Calculated properties

SnCl2 insertion into H3Sn-NH2 / ωB97M-V (Psi4, def2-TZVPD) / binding energy of the complex: 112.03 kJ/mol / insertion barrier: 27.13 kJ/mol / reaction energy: -47.35 kJ/mol
the insertion of Si(OH)2 into H3Si-OH / CCSD(T) at the basis limit / binding energy of the complex: 11.20 kJ/mol / insertion barrier: 34.70 kJ/mol / reaction energy: -150.62 kJ/mol
SiHCl insertion into H3Ge-PH2 / OrbMol (a learned potential, on PBE0 structures) / binding energy of the complex: 61.62 kJ/mol / insertion barrier: 33.36 kJ/mol / reaction energy: -190.37 kJ/mol
Ge(OH)2 insertion into H3Si-OH / OrbMol (a learned potential, on PBE0 structures) / binding energy of the complex: 32.10 kJ/mol / insertion barrier: 109.21 kJ/mol / reaction energy: -2.89 kJ/mol
the insertion of Al(SH) into H3Si-OH / OrbMol (a learned potential, on PBE0 structures) / binding energy of the complex: 38.44 kJ/mol / insertion barrier: 39.08 kJ/mol / reaction energy: -134.86 kJ/mol
the insertion of GeHF into H3Si-NH2 / OrbMol (a learned potential, on PBE0 structures) / binding energy of the complex: 81.82 kJ/mol / insertion barrier: 32.70 kJ/mol / reaction energy: -92.09 kJ/mol
H3Si–F bond activation via Al(OH) insertion / ωB97M-V (Psi4, def2-TZVPD) / binding energy of the complex: 11.81 kJ/mol / insertion barrier: 64.10 kJ/mol / reaction energy: -114.28 kJ/mol
SiH(OH) insertion into H3Si-NH2 / OrbMol (a learned potential, on PBE0 structures) / binding energy of the complex: 56.24 kJ/mol / insertion barrier: -4.54 kJ/mol / reaction energy: -180.98 kJ/mol
the insertion of CF(OH) into H3Si-SbH2 / CCSD(T) at the basis limit / binding energy of the complex: 15.65 kJ/mol / insertion barrier: 40.12 kJ/mol / reaction energy: -125.08 kJ/mol
the insertion of SiHCl into ClH2Si-NH2 / CCSD(T) at the basis limit / binding energy of the complex: 80.96 kJ/mol / insertion barrier: -24.65 kJ/mol / reaction energy: -179.58 kJ/mol
the insertion of SiH(OH) into H3Si-PH2 / OrbMol (a learned potential, on PBE0 structures) / binding energy of the complex: 22.92 kJ/mol / insertion barrier: 49.75 kJ/mol / reaction energy: -164.10 kJ/mol
the insertion of SiFCl into H3SiH2Si-Cl / CCSD(T) at the basis limit / binding energy of the complex: 16.06 kJ/mol / insertion barrier: 42.79 kJ/mol / reaction energy: -156.16 kJ/mol
ClH2Si–F bond activation via AlF insertion / CCSD(T) (PySCF, jul-cc-pV(D+d)Z) / binding energy of the complex: 18.64 kJ/mol / insertion barrier: 83.78 kJ/mol / reaction energy: -88.24 kJ/mol
the insertion of SiF(OH) into H3Sn-NH2 / OrbMol (a learned potential, on PBE0 structures) / binding energy of the complex: 76.09 kJ/mol / insertion barrier: -45.23 kJ/mol / reaction energy: -206.11 kJ/mol
the insertion of SiF(OH) into H3Sn-Cl / OrbMol (a learned potential, on PBE0 structures) / binding energy of the complex: 14.47 kJ/mol / insertion barrier: 17.28 kJ/mol / reaction energy: -138.10 kJ/mol
the insertion of SiH(SiH3) into H3Sn-PH2 / OrbMol (a learned potential, on PBE0 structures) / binding energy of the complex: 110.18 kJ/mol / insertion barrier: -50.54 kJ/mol / reaction energy: -235.25 kJ/mol
Al(SiH3) insertion into H3Si-OCH3 / r²SCAN (PySCF, basis: jun-cc-pV(Q+d)Z) / binding energy of the complex: 49.16 kJ/mol / insertion barrier: -42.52 kJ/mol / reaction energy: -196.48 kJ/mol
the insertion of SiHF into H3Si-OH / HSE06 (Psi4) / binding energy of the complex: 50.16 kJ/mol / insertion barrier: -31.26 kJ/mol / reaction energy: -218.84 kJ/mol
SnHF insertion into H3Si-PH2 / OrbMol (a learned potential, on PBE0 structures) / binding energy of the complex: 53.66 kJ/mol / insertion barrier: 116.43 kJ/mol
Al(CH3) insertion into H3SiH2Si-OSiH3 / MP2 (Psi4) / binding energy of the complex: 20.91 kJ/mol / insertion barrier: -8.95 kJ/mol / reaction energy: -193.51 kJ/mol
Al(CH3) insertion into H3Si-NH2 / CCSD(T) at the basis limit / binding energy of the complex: 28.64 kJ/mol / insertion barrier: 32.81 kJ/mol / reaction energy: -164.56 kJ/mol
H3SiH2Si–Cl bond activation via BCl insertion / MP2 (Psi4) / binding energy of the complex: 7.62 kJ/mol / insertion barrier: 12.53 kJ/mol / reaction energy: -260.29 kJ/mol
the insertion of Si(OH)(NH2) into H3Si-PH2 / OrbMol (a learned potential, on PBE0 structures) / binding energy of the complex: 8.38 kJ/mol / insertion barrier: 114.53 kJ/mol / reaction energy: -106.32 kJ/mol
AlF insertion into H3Ge-NHSiH3 / OrbMol (a learned potential, on PBE0 structures) / binding energy of the complex: 24.35 kJ/mol / insertion barrier: 55.57 kJ/mol / reaction energy: -161.60 kJ/mol
H3Ge–Cl bond activation via BCl insertion / CCSD(T) at the basis limit / binding energy of the complex: 7.76 kJ/mol / insertion barrier: 39.59 kJ/mol / reaction energy: -262.08 kJ/mol
H3Si–Cl bond activation via SiHI insertion / OrbMol (a learned potential, on PBE0 structures) / binding energy of the complex: 27.26 kJ/mol / insertion barrier: 11.34 kJ/mol
the insertion of GeH(OH) into H3Si-NH2 / CCSD(T) at the basis limit / binding energy of the complex: 52.13 kJ/mol / insertion barrier: 49.42 kJ/mol / reaction energy: -68.15 kJ/mol
the insertion of Al(SiH3) into H3Si-AsH2 / r²SCAN (PySCF) / binding energy of the complex: 51.22 kJ/mol / insertion barrier: -5.05 kJ/mol / reaction energy: -177.32 kJ/mol
SiHF insertion into H3Sn-PH2 / ωB97M-V (PySCF) / binding energy of the complex: 52.77 kJ/mol / insertion barrier: -7.38 kJ/mol / reaction energy: -184.53 kJ/mol
ClH2Si–Cl bond activation via SiCl2 insertion / CCSD(T) (PySCF, jul-cc-pV(D+d)Z) / binding energy of the complex: 12.63 kJ/mol / insertion barrier: 62.20 kJ/mol / reaction energy: -119.96 kJ/mol
Al(NH2) insertion into H3Si-OCH3 / CCSD(T) at the basis limit / binding energy of the complex: 19.68 kJ/mol / insertion barrier: 16.22 kJ/mol / reaction energy: -139.68 kJ/mol
AlCl insertion into H3Si-OH / OrbMol (a learned potential, on PBE0 structures) / binding energy of the complex: 34.63 kJ/mol / insertion barrier: 54.72 kJ/mol / reaction energy: -112.85 kJ/mol